Task: estimate the DFT (PBE) result for an ordered Ta$_{0.5}$Nb$_{0.5}$C(11-20) slab (No. 187) (slab thickness = 9.1 Å).
Answer: density of states within about 0.2 eV of the Fermi energy 0.560 states/eV per atom